DFT results

PBEsol+DMFT predicts that CoIrSiTi(110) surface [F-43m, #216] (8.3 Å film) (remark: not the ground state) has a largest lasting moment of a d shell in the paramagnet of 0.676 μB, a largest instantaneous moment of a d shell of 1.566 μB and a mass enhancement of the quasiparticles of 1.833.